Q: What does r²SCAN+rVV10 give for the In2BiSb (110) surface (Cmmm, orthorhombic)?
A: The work function is 4.6 eV.

Task: estimate the r²SCAN+rVV10 result for BiCuInSe4 (R3m).
Answer: magnetic moment 0.0 μB/atom

Task: estimate the r²SCAN result for MnNi4Be2Ga (P4/mmm).
Answer: formation energy -0.3 eV/atom

Q: What does r²SCAN give for Mn4AlGe (Amm2, orthorhombic)?
A: The volume is 14 Å³/atom.